| compound | space group | case | experimental value | method | remark | result |
|---|---|---|---|---|---|---|
| GaAl7As4Sb4 | Cm | - | - | PBEsol | - | formation energy -0.23 eV per atom |
| lanthanum cobalt silicide LaCoSi | - | (100)-cut slab, ~8 Å thick, indexed on the ordered crystal's axes, outermost Si replaced by Ga | - | PBE | - | mean distance to the nearest neighbour 2.479 Å; height between the outermost atoms 6.592 Å; distance from a replaced site to the nearest atom of the rest of the film 2.422 Å |
| monoclinic ordered Si₂.₅Ge₀.₅N₄ | Pm | Va_N⁰ (site 7 of 8), 42-site supercell | - | PBEsol | doubtful: the moment doesn't fit the electron count, so bands are partly filled on this k-mesh | net spin moment of the cell 0.555 μB; largest spin moment on one atom 0.081 μB |
| rhombohedral indium monotelluride (InTe) | R3m | freestanding sheet, number of layers: 2 | - | LAK | doubtful | electron affinity 3.74 eV |
| hexagonal molybdenum mononitride (MoN) | P6₃/mmc | (10-10)-oriented surface, 9.9 Å thick layer | MoN (phase not stated): work function 5.33 eV (capacitor top electrode material) | PBE | - | work function 4.78 eV |
| monoclinic ordered GaP₀.₂As₀.₈ | Cm | Si_As (site 1 of 4), 1 in every 20 substituted | - | r2SCAN | - | lattice constant a 13.17 Å; lattice constant b 3.975 Å; lattice constant c 9.723 Å; mean distance from the doped site to its 4 nearest neighbours 2.377 Å; change in volume per atom -0.146 % |
| tetragonal iron (Fe) | I4/mmm | Ni_Fe, 12.5% Ni-doped, under +3% (001) epitaxial strain | - | r2SCAN | - | density of states within about 0.4 eV of the Fermi level 0.625 states/eV per atom; spin polarisation near the Fermi level -57.25 %; net spin moment of the cell 19.8 μB; largest spin moment on one atom 2.842 μB |
| Ta-Mo compound TaMo | - | (100)-cut slab, film thickness ~10 Å | - | vdW-DF-cx | - | work function 4.06 eV |
| monoclinic GeSi₅ | P2/m | Al_Ge, 1 in every 4 substituted | - | r2SCAN | doubtful: it includes the strain energy of another functional's geometry | substitution energy 0.85 eV |
| monoclinic ordered MoSe₀.₅S₁.₅ | Cm | - | - | HSE06@PBE | - | calculated smallest direct gap 1.911 eV |
| trigonal Hg₆SeTe₅ | P3m1 | - | - | PBEsol+D3(BJ) | - | calculated gap between filled and empty levels 0.000 eV |
| rhombohedral ordered Na₀.₅Li₀.₅Ta₀.₅Nb₀.₅O₃ | R3 | Pb_Na, 1 in every 4 substituted | - | PBEsol | doubtful: it includes the strain energy of another functional's geometry | substitution energy 2.92 eV |
| monoclinic ordered Zr₀.₂₅Ti₀.₇₅Si₂ | Cm | Va_Si⁰ (site 4 of 6), 24-site supercell | - | WC | - | density of states within about 0.4 eV of the Fermi level 0.337 states/eV per atom |
| hexagonal platinum silicide Pt₂Si₃ | P6₃/mmc | (0001)-oriented surface, 6.1 Å thick layer | - | PBE | - | surface energy 1.12 J/m² |
| double perovskite InAgCs₂F₆ | Fm-3m | - | - | HSE06@PBE | - | calculated band gap 4.03 eV |
| monoclinic indium gallium aluminum phosphide In₃Ga₂AlP₆ | Cm | Pb_Ga (site 2 of 2), 1 in every 6 substituted | - | B3LYP | doubtful | net spin moment of the cell 1 μB |
| Rb3Ge3BrCl2I6 | Cm | - | - | PBEsol | - | electron effective mass 0.09 electron masses |
| silicon-I | - | As_Si, 1 in every 54 substituted | - | PBE | - | lattice constant a 5.477 Å; mean distance from the doped site to its 4 nearest neighbours 2.453 Å; change in volume per atom 0.029 % |
| tetragonal AgLi₃Cl₃Br | I4mm | (100)-oriented surface, 7.8 Å thick layer | - | HSE06@PBE | - | calculated band gap 4.29 eV |
| rhombohedral sodium bismuth telluride NaBiTe₂ | R-3m | (11-20)-oriented surface, 9.0 Å thick layer | - | HSE06@PBE | - | calculated smallest direct gap 1.780 eV |
| monoclinic ordered Ge₀.₅Si₀.₅SO | C2 | - | - | MACE-MPA-0 (machine-learned potential) | - | bulk modulus 36 GPa |
| monoclinic HfTeS₂ | P2₁/m | freestanding sheet, 1L nanosheet | - | r2SCAN+rVV10 | - | calculated band gap 0.00 eV |
| cubic yttrium hexaboride (YB₆) | Pm-3m | Va_Y⁰, supercell of 28 atoms, under yttrium-rich conditions | - | r2SCAN | doubtful | formation energy 2.96 eV |
| D023 HfAl3 | I4/mmm | (100) surface, 3.9 Å film | bulk HfAl3 (I4/mmm): band gap 0 eV (metallic, no gap) | r2SCAN | - | calculated band gap 0.00 eV |